An In atom (bonded to 6 O; 3.31 Å from the defect) at interstitial H (charge -1; as H on metal; nearest metals Zn at 1.7 Å, In at 1.8 Å, Ga at 2.5 Å, Zn at 3.3 Å and Zn at 3.3 Å) in a-InGaZnO4 (cooling rate 270 K/ps) was studied in LAK on r²SCAN geometries (remark: such values missed their lab check, which had only other elements; a learned potential made the glass; usually not the lowest form at this charge), where its C_Q(¹¹⁵In) equals -145 MHz.